Computed values

PBEsol gives Cd3BeS3Se [R3m] an electron effective mass of 0.16 electron masses.

PBE predicts that Cd1 O4 Sn1 Zn1 [Pmma, #51] (-1.6% biaxial strain in the (001) plane) has an electron effective mass of 0.15 electron masses.

mBJ predicts that MgLaLuO4 [I4mm] has an electron effective mass of 1.43 electron masses.

r²SCAN gives Mg1 S2 Zn1 [Cm, #8] an electron effective mass of 0.24 electron masses.